Compound & Case & Theory & Remark & Result \\
\hline
(101)-oriented alpha-cristobalite SiO₂ with a silanol number of 4.9 OH/nm2 (all single silanols) & reaction In-O-H* + SiCl4 → In-O-SiCl3* + HCl (next cycle's ligand exchange; following O-H* + InMe3 → O-InMe2* + CH4 and then O-InMe2* + H2O → O-InMe(OH)* + CH4 and then O-InMe(OH)* + H2O → O-In(OH)2* + CH4; the grafted In is bonded to one O and one OH of the surface), computational cell spanning 1.63 nm^2 & rev-vdW-DF2//r2SCAN+rVV10 & not checked against measurements; other bonds change too; the starting surface has a lower form & reaction energy (from the separated reactants to the separated products) -0.42 eV; reaction energy (from the separated reactants to the adsorbed products, before desorption) -0.88 eV; desorption energy of the gaseous product 0.46 eV \\
CHCCHCHCHCC* + O* → CCCHCHCHCC* + OH* step on the (100) surface of Rh & - & RPBE//rev-vdW-DF2 & not checked against measurements & reaction energy (each species adsorbed separately) 0.17 eV \\
the reaction HCOOH* → HCO* + OH* on Mo(321) precovered with 5.4 I per nm² & 1.11 nm² cell & rev-vdW-DF2 & not checked against measurements; the layer rearranges into a higher form than its reference, and a lower one may exist & reaction energy (each species adsorbed separately) -1.54 eV \\
RuCl(CO)* → Ru(CO)* + Cl* on Al/Ru-terminated RuAl(110) & - & optB88-vdW//rev-vdW-DF2 & this method puts whole depositions too far uphill & reaction energy (each species adsorbed separately) 0.48 eV \\
the reaction Hf(N(CH3)2)3(NH3)* → Hf(N(CH3)2)3* + NH3* on Hf/N-terminated HfN(100) & - & rev-vdW-DF2 & this method puts whole depositions too far uphill & reaction energy (each species adsorbed separately) -0.51 eV \\
HF* + O* → OH* + F* on Ir(100) & - & r2SCAN+rVV10//rev-vdW-DF2 & not checked against measurements & reaction energy (each species adsorbed separately) -0.72 eV \\
surface decomposition of PF₃* to PF₂* + F* on the Al termination of NiAl(100) & - & rev-vdW-DF2 & not checked against measurements; an adsorbate has partly split & reaction energy (each species adsorbed separately) -1.75 eV \\
the reaction CoCl2* → CoCl* + Cl* on Al/Co-terminated CoAl(110) precovered with 17.6 Co per nm² & 0.91 nm² cell & r2SCAN+rVV10//rev-vdW-DF2 & this method puts whole depositions too far uphill; the energy of spin polarization is rev-vdW-DF2's; it may split as it lands; an adsorbed state may be short-lived; the slab's lower magnetic state isn't used; may be off by tenths of an eV, from the treatment of spin & reaction energy (each species adsorbed separately) -0.35 eV \\
the reaction Ru(C2H5)Cp(CO)2* → Ru(CH3CH)Cp(CO)2* + H* on Ru(10-11) & - & r2SCAN+rVV10//rev-vdW-DF2 & this method puts whole depositions too far uphill; an adsorbate's ring lies on the surface, and has nearly left its metal & reaction energy (each species adsorbed separately) -1.18 eV \\
Ge(111)-2×2 with adatoms, otherwise clean & reaction Cl* + H* → HCl(g) (recombinative desorption) at an adatom and the nearest rest atom (Ge-Cl and Sn-H), 1.66 nm² simulation cell & HSE06-D3(BJ)//r2SCAN+rVV10 & not checked against measurements & reaction energy (to the separated products) 1.09 eV; reaction energy (to the adsorbed products, before desorption) 0.81 eV; desorption energy of the gaseous product 0.28 eV \\
surface reaction CFO_ads → CF_ads + O_ads on single-crystal Pt(111) & - & rev-vdW-DF2 & not checked against measurements & reaction energy (each species adsorbed separately) 0.44 eV \\
reaction Zr(CH3O)(MeCp)2* → Zr(MeCp)2* + CH3O* on Al-terminated D023-ZrAl3(110) & - & RPBE//rev-vdW-DF2 & this method puts whole depositions too far uphill & reaction energy (each species adsorbed separately) 0.22 eV \\
otherwise H-covered Si(001)-2×1 with rebonded SB steps & reaction BCl3(g) → BCl2* + Cl* (dissociative adsorption) at the two atoms of the upper terrace's last dimer (bare Si and bare Si), 4.73 nm² cell & HSE06-D3(BJ)//r2SCAN+rVV10 with a ωB97M-V cluster correction & not checked against measurements; a bare dimer is flat rather than buckled in some state & reaction energy (from the separated reactants to the product) -2.48 eV \\
reaction Cu(cyclo[CCH2CH2CHCHCH2CH2CH])(hfac)* → Cu(hfac)* + cyclo[CCH2CH2CHCHCH2CH2CH]* on Al/Cu-terminated θ-CuAl2(101) & hfac: hexafluoroacetylacetonate & r2SCAN+rVV10//rev-vdW-DF2 & this method puts whole depositions too far uphill & reaction energy (each species adsorbed separately) -0.73 eV \\
Al(iPr-amd)(C₂H₅)* → Al(C₂H₅)* + iPr-amd* on the Al-terminated Ni₂Al₃(10-11) surface & iPr-amd: N,N'-diisopropylacetamidinate & r2SCAN+rVV10//rev-vdW-DF2 & this method puts whole depositions too far uphill & reaction energy (each species adsorbed separately) -0.08 eV \\
reaction MoHCp2* → MoH(Cp)* + (Cp)* on Mo/Si-terminated tetragonal MoSi2(110) & - & rev-vdW-DF2 & this method puts whole depositions too far uphill & reaction energy (each species adsorbed separately) -0.74 eV \\